Sr2Mn4Si3Ge in Amm2
functional: DFT (PBEsol)
electronic DOS in a window of about ±0.4 eV centered on the Fermi energy: 0.618 states/eV per atom
spin polarization near the Fermi level: -31.02 %
arithmetic mean of the Voigt and Reuss shear moduli: 59.89 GPa
Young's modulus (Voigt–Reuss–Hill average): 144.2 GPa
maximum zone-centre vibrational frequency of the computational cell: 379.8 1/cm
highest spin moment of any atom: 2.007 μB

TiNbCo2Al10 intermetallic in I4/mmm
functional: PET-OMat-S (machine-learned potential)
bulk modulus K: 112 GPa

Y8SnSb3Te4 in R-3m, Lu_Y defect (next to 2 Sb, 1 Sn and 3 Te), 6.25% Lu
functional: r2SCAN meta-GGA
electronic DOS in a window of about ±0.4 eV centered on the Fermi energy: 0.329 states/eV per atom

CdZn3Se2Te2 in P3m1, Hg_Cd defect, 1 in 4
functional: DFT (PBEsol)
ΔE_sub: 0.57 eV

MgCd5SeTe5 in Pm, V_Cd^× defect (site 2 of 5), 24-atom cell
functional: HSE06 hybrid DFT
remark: doubtful: a missing or small moment may come from starting with too little spin, or none
theoretical widest band gap in the vicinity of the Fermi level: 1.640 eV
theoretical HOMO-LUMO gap: 0.000 eV

CoNi3Cu2 in P4mm, (110) surface, 3.5 Å film
functional: GAM
magnetic moment per atom: 0.61 μB per atom

TaNb5W2 in I4/mmm
functional: r2SCAN meta-GGA
average volume per atom: 17.4 Å³ per atom

CaRhIrSn2 in P4/nmm, In substituting for Sn (5-fold site), 25% In
functional: HLE17
electronic DOS in a window of about ±0.4 eV centered on the Fermi energy: 0.483 states/eV per atom

lead zirconium titanium oxide Pb3Zr2TiO9 in P3m1, V_Zr^× defect (site 2 of 2), 30-atom cell, from the pure elements
functional: DFT (PBEsol)
ΔE_f: 15.32 eV

IrCu intermetallic in P4/nmm
functional: HSE06 hybrid DFT
theoretical bandgap energy: 0.00 eV

calcium bismuth antimonide Ca4Bi2Sb in I-42d, Cd_Bi defect, 1 in 8
functional: r2SCAN meta-GGA
ΔE_sub: 0.57 eV

(11-20) Pb3SnS3Se surface in R3m, 10.4 Å film
functional: HISS+SOC
remark: doubtful: the cell's symmetry or starting geometry may have kept it from a lower structure
theoretical bandgap energy: 1.08 eV

tungsten molybdenum aluminum nitride WMo2AlN4 in P3m1, (11-20) surface, 4.4 Å film
functional: rev-vdW-DF2
remark: doubtful: it includes the strain energy of another functional's geometry
E_surf: 1.69 J m-2

barium tin sulfide Ba3SnS4 in Pmm2, V_Sn^× defect, 32-atom cell, from the pure elements
functional: r²SCAN+SOC
ΔE_f: 0.34 eV

potassium platinum phosphide K4PtP2 in R-3m, V_P^× defect, 28-atom cell
functional: HSE06 hybrid DFT
electronic DOS in a window of about ±0.4 eV centered on the Fermi energy: 0.518 states/eV per atom

rhodium tantalum oxide RhTaO4 in P2/c
functional: OFR2
theoretical widest band gap in the vicinity of the Fermi level: 0.657 eV
theoretical HOMO-LUMO gap: 0.657 eV